Simulation summary

MACE-MPA-0 (machine-learned potential) run on LiInS2 (lithium thioindate) (R3m, rhombohedral) finished: frequency of the lowest Γ-point optical mode (negative values denote imaginary frequencies) = 72.48 cm^-1
r2SCAN run on diamond cubic Si (Fd-3m), N substituting for Si, 1 in 54 finished: theoretical gap between the highest occupied and lowest unoccupied levels = 0.000 eV
LDA run on Cd2ZnTe3 (P3m1, trigonal), point defect In(Zn), sublattice concentration 1/4 (remark: doubtful: it includes the strain energy of another functional's geometry) finished: substitution energy E_sub = 0.84 eV
MACE-MPA-0 (machine-learned potential) run on CaO (calcium oxide), (001) face, 9.7-Å-thick slab finished: specific surface energy = 0.68 J m-2 [experiment: CaO (Fm-3m): mean surface energy 1.31 J/m² (296 K, total surface energy, heat of solution)]
PBE run on BaPbZr2O6 (Amm2, orthorhombic), neutral point defect Va(O) (6-fold site), supercell of 30 atoms finished: theoretical largest energy gap near the Fermi level = 2.638 eV
r2SCAN+rVV10 run on HfTi3Si8 (Amm2) finished: electronic density of states near the Fermi level (within about 0.4 eV) = 0.261 states/eV per atom
SevenNet-0 (machine-learned potential) run on ordered Hf0.5Zr0.5Al3 (Cmcm, orthorhombic) finished: polycrystalline transverse sound velocity = 2.362 km/s, Debye temperature Θ_D from the average sound velocity = 306.3 K
HSE06 run on AlBN2, point defect O(N) (next to 2 B) in a sheet, sublattice concentration 1/16 (remark: doubtful) finished: total spin moment per cell = 1 Bohr magnetons